First-principles data

V_O + F near the interface of a-Al₂O₃ on a-InGaZn₄O₇, 0.2 Å into the amorphous Al2O3 from interface 1 by hybrid DFT (HSE06) (remark: one site in one model; a nearby site is lower; a lower state of another sort isn't counted; not checked against measurements) → energy released on binding a free F atom, with the defect in charge state +1 both before and after 6.03 eV
V_O + F near the interface of a-SiO₂ on a-InGaZnO₄, 3.1 Å into the amorphous InGaZnO4 from interface 2 by HISS (remark: one site in one model; a lower structure may be missing; not checked against measurements) → energy required to remove the F atom to a free atom, with the Fermi level at the VBM of amorphous InGaZnO₄ 2.69 eV, fluorine binding energy (positive when bound, relative to the free atom) for a midgap Fermi level in amorphous InGaZnO₄ 4.46 eV
substitutional tungsten (W_Ga) with additional fluorine near the a-Al₂O₃/a-InGaZnO₄ heterointerface, 6.7 Å into the amorphous InGaZnO4 from interface 1 by HISS (remark: one site in one model; includes a wider rearrangement of the stack; not checked against measurements) → energy required to remove the F atom to a free atom, with the Fermi level at the VBM of amorphous InGaZnO₄ 0.74 eV, fluorine binding energy (positive when bound, relative to the free atom) for a midgap Fermi level in amorphous InGaZnO₄ 2.52 eV, energy required to remove the F atom to a free atom, with the Fermi level at the CBM of amorphous InGaZnO₄ 4.30 eV